Computed values

| formula | case | functional | remark | result |
|---|---|---|---|---|
| S at a Σ = 13 (510)[001] symmetric tilt GB in body-centred cubic Mo | 1 solute atom per 0.76 nm² | r2SCAN meta-GGA | only its sign was checked against measurements | Rice-Wang change in the work of separation per solute atom (negative if embrittling) (solute left where the cleavage finds it) -1.98 eV; change in the work of separation per area (solute left where the cleavage finds it) -0.42 J/m² |
| hydroxylated (101) face of α-cristobalite (SiO$_{2}$) bearing 4.9 Q³ silanols per nm² | etch step (*O)3SiBr + HF(g) → (*O)3SiF + HBr(g) (HF replacing Br), 1.63 nm² supercell | HSE06-D3(BJ)//r²SCAN+rVV10 with a ωB97M-V cluster correction | not checked against measurements | adsorption energy before reaction (negative if bound) -0.52 eV; reaction energy (from the separated reactants to the separated products) -0.52 eV; reaction energy (from the separated reactants to the adsorbed products, before desorption) -0.82 eV; desorption energy of the gaseous product 0.31 eV |
| gas-phase C$_{2}$F$_{5}$Cl fragmenting into CF$_{2}$ClCF$_{2}$ and atomic fluorine | parent molecule: chloropentafluoroethane | CCSD(T)//ωB97X-D3(BJ) | not checked against measurements | bond dissociation energy at 0 K 5.32 eV |
| gas-phase dissociative ionization e⁻ + Mo(NtBu)2Cl2 → Mo(NtBu)2Cl⁺ + Cl + 2 e⁻ | - | ωB97M-V//ωB97X-D3(BJ) | not checked against measurements | thermochemical threshold energy at 0 K 11.51 eV |
| amorphous In-Ga-Zn oxide (In:Ga:Zn = 1:1:2) | Zn atom (bonded to 4 O at 1.96 to 2.08 Å), defect-free, quenched sample 1 | r²SCAN with semicore states | such values missed their lab check; a learned potential made the glass | quadrupole coupling C_Q of ⁶⁷Zn -13.3 MHz |
| gas-phase dissociative electron attachment e⁻ + Si(SiMe3)Cl2 → Si(SiMe3)Cl⁻ + Cl | - | PBE0-D3(BJ)//ωB97X-D3(BJ) | not checked against measurements | thermochemical threshold energy at 0 K 2.35 eV |
| bixbyite Sc$_{2}$O$_{3}$ | Cr interstitial (Cr$_{i}$), atoms exchanged with reservoirs of the pure elements | HSE06 hybrid DFT | a lower state may be missing; a hybrid suits this metal reservoir poorly; not checked against measurements | formation energy with Fermi level at valence band top (charge 0) 4.89 eV |
| the gas-phase dissociative electron attachment e⁻ + MoO2Cl(OtBu) → MoO2Cl⁻ + OtBu | - | r²SCAN-D4//ωB97X-D3(BJ) | not checked against measurements; a ground state's spin is unsure | thermochemical threshold energy at 0 K 2.06 eV |